Computed values

Crystal & Space group & Case & Functional & Remark & Result \\
\hline
interstitial C near the interface of nitrided SiO2 on the polar faces of 4H-SiC & - & 5.6 Å into the amorphous SiO2 from interface 1, the Si face, (0001), of 4H-SiC against nitrided SiO2, bonded to 1 O + 1 Si at charge +2, bonded to 1 O + 2 Si at charge -1 & TASK & one site in one model; includes a wider rearrangement of the stack; not converged with the cell's size; the same calculation in HSE06 missed its lab check & effective correlation energy U for defect charge q = +1 0.69 eV \\
rhombohedral LaAlO3 & R-3c & Pd on the Al site & DD-RSH-CAM & - & max. stable charge state q 1 e; minimum stable charge state -3 e \\